DFT results

P at the (11$\bar{2}$1)[1$\bar{1}$00] symmetric tilt grain boundary of hcp Ru, substitutional for Ru in the GB plane, 0.84 nm² per solute
functional: r²SCAN
remark: this method missed its lab check
energy of the segregated solute minus that of the solute on a substitutional site in bulk Ru: -1.04 eV